{"compound": "In5P2As2Sb", "space_group": "R3m", "method": "PBE0", "calculated band gap E_g [eV]": 0.40}
{"compound": "Pd1 Ti2", "space_group": "Fmmm, no. 69", "method": "PBEsol+DMFT", "highest long-lived on-site d-electron moment in the paramagnetic (PM) phase [μB]": 0.095, "maximum short-time (τ = 0) d-shell moment [μB]": 1.664, "quasiparticle mass enhancement": 1.174}